r2SCAN, from the elastic constants predicts that Th2Pt5In4 [R3m] has a longitudinal sound speed of a polycrystal of 3.72 km/s, a shear sound speed of a polycrystal of 1.71 km/s and a Debye temperature from the elastic constants of 205 K.

r2SCAN predicts that WOsSi [Pnma] has a density of 15.75 g/cm³, an energy above competing phases of 99 meV/atom, a cohesive energy of 7.08 eV/atom and a states at Fermi level of 0.45 per eV per atom.